First-principles data

At the r²SCAN+D3(BJ) level, a neutral sulfur vacancy defect (Va_S) (site 1 of 4) in Zr2TiVS8 (zirconium titanium vanadium sulfide) (#164) (periodic cell with 36 atoms) shows a net μ_spin per cell of 5 μB and a maximum site-projected spin moment of 1.292 μB.

At the r2SCAN meta-GGA level, lithium at the vanadium position (Li_V) in tetragonal ZnV2O4 (1 out of 8) shows a density of states within about 0.4 eV of the Fermi energy of 0.311 states/eV per atom, a degree of spin polarisation around EF of -3.00 %, a net μ_spin per cell of 0.110 μB and a maximum site-projected spin moment of 1.600 μB.

According to r2SCAN meta-GGA, Hf2Zr4Si3 (hafnium zirconium silicide) (#38) has a bulk elastic modulus of 136 GPa.

According to HSE06 hybrid DFT, the (0 1 0) Cs2NH5 surface (#8) (film 8.8 angstroms in thickness) has an IP of 3.8 eV.

At the HSE06 hybrid DFT level, the (0 1 0) facet of Mn-Fe-Co-Ni compound MnFe2Co8Ni (#35) (film 10.5 angstroms in thickness) (remark: doubtful: it includes the strain energy of another functional's geometry) shows a surface energy γ of 1.4 J/m2.

At the r²SCAN+SOC level, the (1 0 0) facet of ZrRhCuSi2 (zirconium rhodium copper silicide) (#119) (film 5.6 angstroms in thickness) shows a WF of 4.5 eV.

At the r²SCAN+D3(BJ)-ATM level, iodine at the sulfur position (I_S) (site 1 of 6) in WVS3Se (#156) (1 out of 18) shows a density of states within about 0.4 eV of the Fermi energy of 0.272 states/eV per atom, a degree of spin polarisation around EF of -42.75 %, a net μ_spin per cell of 5.015 μB and a maximum site-projected spin moment of 0.845 μB.

At the DFT (PBEsol) level, the (110) surface of V3Rh2Pt (P4/mmm) (7.6 Å film) shows a WF of 4.8 eV.

According to MS-PBEl, a thin (10-10)-oriented layer of Sc-Ru-Ir compound Sc3Ru2Ir (~8 Å slab cut parallel to the {211} planes of the cubic parent structure) has a density of states within about 0.2 eV of the Fermi energy of 0.606 states/eV per atom.

According to r²SCAN+D3(BJ), chlorine at the tellurium position (ClTe) (site 3 of 6) in WMoSTe3 (#6) (1 out of 12) has a lattice parameter a of 6.242 Å, a b-axis length of 3.364 Å, a cell length c of 13.68 Å, an average nearest-neighbor distance at the 3-coordinate dopant site of 2.453 Å and a change in average atomic volume of -1.411 %.

According to r2SCAN meta-GGA, Mg substituting for Sn in Cu3Sn (P63/mmc) (1 in 6) has a lattice parameter a of 5.470 Å, a cell length c of 4.281 Å, an average nearest-neighbor distance at the 12-coordinate dopant site of 2.708 Å and a change in average atomic volume of -1.208 %.

At the r²SCAN+D4 level, chlorine at the sulfur position (ClS) (site 3 of 7) in P2S7 (#2) (1 out of 28) shows a net μ_spin per cell of 1 μB and a maximum site-projected spin moment of 0.354 μB.

At the DFT (PBEsol) level, the Y-Sc-Ni-Zn compound Y5ScNi2Zn4 (#12) shows a transverse wave speed cT in a polycrystalline solid of 2.494 km/s and a Debye temperature from elastic constants of 305.0 K.

According to r2SCAN meta-GGA, Pt substituting for Ir in Ir2NiGa (Fm-3m) (1 in 16) has a substitution energy E_sub of -0.2 eV.

According to DFT (PBEsol), the (0 0 1) facet of Mn-Ga-Sn compound MnGaSn (#139) (film 18.3 angstroms in thickness) has a WF of 4.7 eV.

At the HSE06 hybrid DFT level, a neutral tellurium vacancy defect (VTe) (site 2 of 4) in Cd6SSeTe4 (#8) (24-atom simulation cell, with respect to the elemental phases) (remark: doubtful: it includes the strain energy of another functional's geometry) shows a defect formation enthalpy ΔHf of 2.7 eV.

According to HSE06 hybrid DFT, platinum at the iridium position (PtIr) in Ir-Ni compound IrNi2 (#139) (doped with 5.88% platinum) has a density of states within about 0.4 eV of the Fermi energy of 0.902 states/eV per atom.

At the DFT (PBEsol) level, the (1 0 0) facet of Sr2RuCuO6 (strontium ruthenium copper oxide) (#87) (film 5.2 angstroms in thickness) shows a surface energy γ of 0.6 J/m2.

At the HSE06 hybrid DFT level, PbGe2Si5 (Fmm2) shows a theoretical Eg of 0.8 eV.

According to DFT-LDA, the (11-20) Ba2H3I surface (#164) (film 6.7 angstroms in thickness) has a conduction band minimum below the vacuum level of 1.3 eV.

At the PET-OMat-S (machine-learned potential) level, niobium at the tantalum position (NbTa) in HfTaSe (hafnium tantalum selenide) (#129) (1 out of 8) (remark: doubtful: it includes the strain energy of another functional's geometry) shows a substitution energy E_sub of -0.1 eV.

At the rVV10 level, Fe substituting for Mo (site 3 of 3) in WMo3Se4Te4 (Pmm2) (1 in 6) shows a substitution energy E_sub of 1.5 eV.

At the BEEF-vdW level, the (110) surface of MoRuAl (I4mm) (10.4 Å film) shows a density of states within about 0.2 eV of the Fermi energy of 0.616 states/eV per atom.

According to HISS, the (0001) hexagonal LaH3O3 surface (#176) (film 3.8 angstroms in thickness) has a theoretical minimum direct band gap of 6.723 eV.